Computed values

Nb2FeRu5B2 in P4/mbm, 99Ru Mössbauer effect by r2SCAN -> average isomer shift relative to Ru metal -0.12 mm/s
Ru5Rh3 in Pmm2, 99Ru Mössbauer effect by r2SCAN -> average isomer shift relative to Ru metal 0.01 mm/s
Hf2Ru5GaB2 in P4/mbm, 99Ru Mössbauer spectrum by r2SCAN -> average isomer shift relative to Ru metal -0.25 mm/s
HfRuGa in P-62m, 99Ru Mössbauer spectrum by r2SCAN -> average isomer shift relative to Ru metal -0.11 mm/s
V6Ru5Ir in P2/m, 99Ru Mössbauer effect by r2SCAN -> average isomer shift relative to Ru metal 0.08 mm/s
Hf4MnRu5 in P4/mmm, 99Ru Mössbauer effect by r2SCAN -> average isomer shift relative to Ru metal -0.13 mm/s
U4Ru7Ge6 in Im-3m, 99Ru Mössbauer effect by r2SCAN -> average isomer shift relative to Ru metal -0.26 mm/s
Ru4Al3Ge in Pmmm, 99Ru Mössbauer effect by r2SCAN -> average isomer shift relative to Ru metal -0.46 mm/s